Simulation summary

Q: What does r²SCAN on HSE06 geometries give for Vac_N in GaN (gallium(III) nitride) (charge +2, spin 1/2, about C3v symmetry, nucleus: Ga with 3 N at 1.88 Å, 3.58 Å from the atom with the most spin) (remark: this charge is never the stable one)?
A: The ⁶⁹Ga nuclear quadrupole coupling eQV_zz/h is 90.5 MHz and the ∫(ρ↑ − ρ↓) dV over the atom's Voronoi cell is 0.109 electrons.

Task: estimate the PBEsol on HSE06 geometries result for Cu_Ga in beta-gallia (charge 0, spin 1, on the Ga site with 6 O at a mean 2.00 Å, about Cs symmetry, nucleus: Ga with 4 O at 1.83 to 1.87 Å, 3.28 Å from the atom with the most spin).
Answer: ⁶⁹Ga nuclear quadrupole coupling eQV_zz/h 15.3 MHz and ∫(ρ↑ − ρ↓) dV over the atom's Voronoi cell 0.001 electrons

Task: estimate the DFT-HSE06 result for the Zn_Ga-Zn_Ga associate in InGaZnO4 (IGZO) (space group P2/m) (Ga and Zn ordered in rows, charge -1, spin 1/2, about Cs symmetry, nucleus: Ga with 5 O at 1.88 to 2.03 Å, 4.0 Å from the atom with the most spin, mean of 2 alike).
Answer: ⁶⁹Ga nuclear quadrupole coupling eQV_zz/h -3.69 MHz, quadrupole asymmetry parameter 0.66, ∫(ρ↑ − ρ↓) dV over the atom's Voronoi cell 0.000 electrons and d-projected spin magnetization within the atom's PAW sphere 0.001 electrons